Simulation summary

DFT (r2SCAN) predicts that Hf5Al3 [P63/mcm] has a current spin polarisation (positive for majority spin) of -5 %, a ħω_p (minimum over directions) of 2.31 eV, an ωp (maximum over directions) of 2.63 eV, a ρ0λ of 21.2 10⁻¹⁶ Ω m², a ρλ figure of merit along the optimum axis of 17.2 10⁻¹⁶ Ω m² and a resistivity × electron MFP, worst axis of 24.1 10⁻¹⁶ Ω m².

DFT (r2SCAN) predicts that B20 PdAl has a B0 of 166 GPa.

DFT (r2SCAN) predicts that HfTiTa2B4 [Pmm2] has an enthalpy of formation of -0.85 eV/atom.

DFT (r2SCAN) predicts that the hydrogen interstitial (H(i)) in Fe2GeSi [P4/mmm] has a single-atom hydrogen binding energy in the host of -1.52 eV, a V(host + one H atom) − V(host) of 10.2 Å^3 and a ΔM_tot of the cell on adding one H atom of 0.15 Bohr magnetons.